DFT results

Task: estimate the ωB97M-V//r²SCAN+rVV10 result for trimethylgallium adsorbed on a full inhibitor layer of aniline (bound by aniline + OH* → C6H6N* + H2O; 4.2 per nm²) on amorphous HfO2 with 6.7 OH per nm² (1.19 nm² cell) (remark: not checked against measurements; one patch of a glass that a learned potential made).
Answer: non-dissociative adsorption energy (negative if bound) -0.63 eV

Task: estimate the HSE06-D3(BJ)//r²SCAN+rVV10 result for bis(ethylcyclopentadienyl)ruthenium adsorbed on a full inhibitor layer of (dimethylamino)dimethyl(octyl)silane (bound by SiMe2(nOct)(NMe2) + H* → SiC10H23* + C2H7N; 2.8 per nm²) on a-SiO2 (4.1 OH/nm²) (lateral cell area: 1.45 nm²) (remark: not checked against measurements; one patch of a glass that a learned potential made; the slab has a lower form).
Answer: non-dissociative adsorption energy (negative if bound) -1.08 eV

Q: What does optB88-vdW//r²SCAN+rVV10 give for tricarbonyl(trimethylenemethane)ruthenium adsorbed on a full inhibitor layer of phenylphosphonic acid (bound by PhPO3H2 → PC6H6O3* + ½ H2; 4.5 per nm²) on TiN (100), bare (lateral cell area: 1.78 nm²) (remark: not checked against measurements; its electronic state is in doubt)?
A: The non-dissociative adsorption energy (negative if bound) is -0.53 eV.

Q: What does HSE06-D3(BJ)//r²SCAN+rVV10 give for tricarbonyl(trimethylenemethane)ruthenium adsorbed on a full inhibitor layer of butylphosphonic acid (bound by BuPO3H2 → PC4H10O3* + H*; 2.8 per nm²), less one molecule per cell, on native cobalt oxide, modelled as wurtzite CoO(0001) with 5.7 bridging OH/nm² (lateral cell area: 1.40 nm²) (remark: not checked against measurements)?
A: The non-dissociative adsorption energy (negative if bound) is -0.98 eV.

Q: What does rev-vdW-DF2//r²SCAN+rVV10 give for Mo(CO)6 adsorbed on a full inhibitor layer of hexanethiol (bound by HexSH → C6H13S* + ½ H2; 5.9 per nm²), less one molecule per cell, on bare Mo(110) surface (lateral cell area: 1.54 nm²) (remark: not checked against measurements; the reference layer relaxed to a lower form)?
A: The non-dissociative adsorption energy (negative if bound) is -0.22 eV.

Q: What does HSE06-D3(BJ)//r²SCAN+rVV10 give for H2 adsorbed on Si(100)-(2×1), with one H on each dimer atom, carrying the product of Ru(dmbd)(CO)3 → Ru(dmbd)(CO)2* + CO (1.18 nm² cell) (remark: not checked against measurements)?
A: The non-dissociative adsorption energy (negative if bound) is -0.10 eV.

Task: estimate the r²SCAN+rVV10 result for (2,4-dimethylpentadienyl)(ethylcyclopentadienyl)ruthenium adsorbed on a full inhibitor layer of acetylacetone (enol) (bound by Hacac → C5H7O2* + ½ H2; 2.7 per nm²), less one molecule per cell, on bare Cu(111) surface (lateral cell area: 1.48 nm²) (remark: not checked against measurements).
Answer: non-dissociative adsorption energy (negative if bound) -1.15 eV

Task: estimate the rev-vdW-DF2//r²SCAN+rVV10 result for MoF6 adsorbed on (2×1)-reconstructed Si0.5Ge0.5(100) with each dimer atom capped by one H (lateral cell area: 1.22 nm²) (remark: not checked against measurements; an electron probably moves on adsorption; one random arrangement of the alloy).
Answer: non-dissociative adsorption energy (negative if bound) -0.59 eV

Q: What does optB88-vdW//r²SCAN+rVV10 give for HfCl4 adsorbed on a full inhibitor layer of aniline (bound by aniline → aniline*; 0.9 per nm²) on F-terminated amorphous Al2O3 (7.2 F nm⁻²) (lateral cell area: 1.11 nm²) (remark: not checked against measurements; one patch of a glass that a learned potential made; the slab has a lower form)?
A: The non-dissociative adsorption energy (negative if bound) is -1.36 eV.

Task: estimate the HSE06-D3(BJ)//r²SCAN+rVV10 result for HfCl4 adsorbed on a full inhibitor layer of octylphosphonic acid (bound by OctPO3H2 + NH2* → PC8H18O3* + NH3; 4.3 per nm²) on a-Si3N4 with 4.3 NH2/nm² and 4.3 NH/nm² (lateral cell area: 1.16 nm²) (remark: not checked against measurements; one patch of a glass that a learned potential made; the slab has a lower form).
Answer: non-dissociative adsorption energy (negative if bound) -0.49 eV

Task: estimate the r²SCAN+rVV10 result for MoOF4 adsorbed on a full inhibitor layer of aniline (bound by aniline → C6H6N* + ½ H2; 2.7 per nm²), less one molecule per cell, on bare W(110) surface (lateral cell area: 1.48 nm²) (remark: not checked against measurements).
Answer: non-dissociative adsorption energy (negative if bound) -4.45 eV

Task: estimate the optB88-vdW//r²SCAN+rVV10 result for bis(ethylcyclopentadienyl)ruthenium adsorbed on a full inhibitor layer of pyridine (bound by pyridine → C5H4N* + H*; 2.0 per nm²), less one molecule per cell, on amorphous MoO3 with 4.1 OH per nm² (a model of molybdenum's native oxide) (1.46 nm² cell) (remark: not checked against measurements; one patch of a glass that a learned potential made).
Answer: non-dissociative adsorption energy (negative if bound) -1.18 eV

Q: What does rev-vdW-DF2//r²SCAN+rVV10 give for H2O adsorbed on a full inhibitor layer of butanal (bound by butanal → C4H7O* + ½ H2; 5.4 per nm²) on bare Pt(111) (1.67 nm² cell) (remark: r2SCAN+rVV10 missed its lab check on layers' densities and losses)?
A: The non-dissociative adsorption energy (negative if bound) is -0.08 eV.

Q: What does HSE06-D3(BJ)//r²SCAN+rVV10 give for tetrakis(dimethylamido)hafnium adsorbed on a full inhibitor layer of (dimethylamino)trimethylsilane (bound by SiMe3(NMe2) + H* → SiC3H9* + C2H7N; 2.3 per nm²) on rutile SnO2(110) with 4.7 nm⁻² terminal OH and 4.7 nm⁻² bridging OH (lateral cell area: 1.29 nm²) (remark: not checked against measurements; sensitive to the slab's thickness)?
A: The non-dissociative adsorption energy (negative if bound) is -0.62 eV.

Q: What does optB88-vdW//r²SCAN+rVV10 give for bis(ethylcyclopentadienyl)ruthenium adsorbed on a full inhibitor layer of aniline (bound by aniline + OH* → C6H6N* + H2O; 4.3 per nm²), less one molecule per cell, on a-InGaZnO4 (6.9 OH/nm²) (lateral cell area: 1.16 nm²) (remark: not checked against measurements; crowded by its periodic images; one patch of a glass that a learned potential made; the slab has a lower form)?
A: The non-dissociative adsorption energy (negative if bound) is -1.22 eV.

Q: What does HSE06-D3(BJ)//r²SCAN+rVV10 give for bis(acetylacetonato)dioxomolybdenum adsorbed on Cu2O(100) surface bearing 5.6 bridging OH groups per nm², representing the native oxide of copper (lateral cell area: 1.43 nm²) (remark: not checked against measurements; crowded by its periodic images; its electronic state is in doubt)?
A: The non-dissociative adsorption energy (negative if bound) is -1.34 eV.

Task: estimate the rev-vdW-DF2//r²SCAN+rVV10 result for RuO4 adsorbed on bare Ru(10-10) surface (lateral cell area: 0.92 nm²) (remark: this method missed its lab check on desorption; a bond of the adsorbed molecule is much longer than in the gas; its electronic state is in doubt; r2SCAN+rVV10's magnetism here may be an artefact).
Answer: non-dissociative adsorption energy (negative if bound) -7.13 eV

Q: What does HSE06-D3(BJ)//r²SCAN+rVV10 give for MoOCl4 adsorbed on hydroxylated hexagonal La2O3(0001) slab with a surface OH concentration of 10.0 nm⁻² (lateral cell area: 1.20 nm²) (remark: not checked against measurements; includes a surface proton's move; the adsorbed molecule has a nearly broken bond; the slab has a lower form; the surface has many forms, and lower ones may exist)?
A: The non-dissociative adsorption energy (negative if bound) is -3.79 eV.

Task: estimate the optB88-vdW//r²SCAN+rVV10 result for trichloro(cyclopentadienyl)hafnium adsorbed on bare cubic TaN(100), distorted (1.54 nm² cell) (remark: not checked against measurements; a structure isn't fully relaxed; its electronic state is in doubt; the ideal slab's distortion is peculiar to this cell).
Answer: non-dissociative adsorption energy (negative if bound) -3.31 eV

Q: What does HSE06-D3(BJ)//r²SCAN+rVV10 give for H2 adsorbed on amorphous TiO2 with 4.1 OH per nm², carrying the product of O-H* + MoO2(acac)2 → O-MoO2(acac)* + Hacac (1.46 nm² cell) (remark: not checked against measurements; one patch of a glass that a learned potential made; the precursor's own reaction is doubtful)?
A: The non-dissociative adsorption energy (negative if bound) is -0.15 eV.

Task: estimate the optB88-vdW//r²SCAN+rVV10 result for bis(ethylcyclopentadienyl)ruthenium adsorbed on a full inhibitor layer of bis(dimethylamino)dimethylsilane (bound by SiMe2(NMe2)2 + H* → SiC4H12N* + C2H7N; 1.9 per nm²) on model Ru native oxide: disordered RuO2 overlayer on Ru(0001), 3.8 OH per nm² (lateral cell area: 1.57 nm²) (remark: not checked against measurements; its electronic state is in doubt; one patch of a glass that a learned potential made).
Answer: non-dissociative adsorption energy (negative if bound) -1.00 eV

Task: estimate the r²SCAN+rVV10 result for tetrakis(dimethylamido)hafnium adsorbed on TiC (100), bare (lateral cell area: 1.21 nm²) (remark: not checked against measurements).
Answer: non-dissociative adsorption energy (negative if bound) -2.66 eV

Q: What does r²SCAN+rVV10 give for H2 adsorbed on hydroxylated monoclinic ZrO2(-111), with 4.5 bridging OH per nm², carrying the product of Ru(C6H6)(chd) → Ru(C6H6)* + chd (lateral cell area: 1.33 nm²) (remark: not checked against measurements)?
A: The non-dissociative adsorption energy (negative if bound) is -0.18 eV.

Q: What does HSE06-D3(BJ)//r²SCAN+rVV10 give for H2 adsorbed on AlN(0001), with NH2 on three in four of the top Al atoms and NH3 on the rest, carrying the product of Mo(PhEt)2 → Mo(PhEt)* + PhEt (lateral cell area: 1.00 nm²) (remark: not checked against measurements; its electronic state is in doubt; the polar slab has an unscreened field; the precursor's own reaction is doubtful)?
A: The non-dissociative adsorption energy (negative if bound) is -0.09 eV.